Task: estimate the DFT-r2SCAN result for TlIn3Se4 (I422).
Answer: magnetic moment 0.00 μB per atom

Q: What does DFT-r2SCAN give for Ni5Lu2B4 (C2/m, No. 12)?
A: The magnetic moment is 0.00 μB per atom.

Q: What does DFT-r2SCAN give for NbGe (P213, No. 198)?
A: The magnetic moment is 0.00 μB per atom.

Task: estimate the DFT-r2SCAN result for TiMg4N4 (P-1, No. 2).
Answer: magnetic moment 0.00 μB per atom

Q: What does DFT-r2SCAN give for TaLaN3 (P21/c, No. 14)?
A: The magnetic moment is 0.00 μB per atom.

Q: What does r²SCAN+rVV10 give for Sc5GeTe4 (I4/m)?
A: The magnetic moment is 0.00 μB per atom.

Q: What does DFT-r2SCAN give for Ni2Ir (Cmcm)?
A: The magnetic moment is 0.65 μB per atom.

Task: estimate the r²SCAN+rVV10 result for zinc-blende BiGa (F-43m, No. 216).
Answer: magnetic moment 0.00 μB per atom

Q: What does DFT-r2SCAN give for HfK2O3 (Pnma, No. 62)?
A: The magnetic moment is 0.00 μB per atom.

Task: estimate the DFT-r2SCAN result for Ta5Sb4 (I4/m, No. 87).
Answer: magnetic moment 0.00 μB per atom

Task: estimate the DFT-r2SCAN result for Ti3Sn (Pm-3m).
Answer: magnetic moment 1.00 μB per atom

Task: estimate the DFT-r2SCAN result for TaAlCa2O6 (P21/c, No. 14).
Answer: magnetic moment 0.00 μB per atom